Computed values

| formula | symmetry | functional | calculated band gap by G0W0 [eV] |
|---|---|---|---|
| Sr<sub>3</sub>TiO<sub>5</sub> | I4/mcm | G₀W₀@r2SCAN | 5.45 |